First-principles data

Task: estimate the RPA@r2SCAN result for Sr₂MnMoO₆ (space group I4/m) (remark: doubtful: it includes the strain energy of another functional's geometry).
Answer: formation energy -2.56 eV/atom

Task: estimate the GGA-PBEsol result for Pb4ZnSe4Te (space group P3m1).
Answer: formation energy -0.49 eV/atom

Q: What does PET-OMat-S (machine-learned potential) give for Hg₂SSe (space group R3m) (R3m site ordering, fraction of unlike pairs = 38%)?
A: The formation energy is -0.15 eV/atom.

Q: What does MACE-MPA-0 (machine-learned potential) give for Ta₅Mn₂ (space group C2/m)?
A: The formation energy is -0.11 eV/atom.